Computed values

Compound  Case  Theory  Remark  Reactive adsorption energy from the gas (negative if exothermic) [eV]
NF₃ adsorbed on silicon (100)-(2×1) with one OH and one H on every dimer, the OH groups lined up on the same side of the row  coverage 0.85 per nm², reacted: split into N (on Si) and 3 × F (on Si), 3 F-N bonds opened  HSE06-D3//r2SCAN+rVV10  not checked against measurements; other products may be lower  -9.97
atomic H adsorbed on α-cristobalite SiO2(101) with 4.9 Si-H per nm²  coverage 0.61 per nm², reacted: H2 (with H from the surface, unbound)  RPBE-D3//r2SCAN+rVV10  not checked against measurements; other products may be lower  -0.49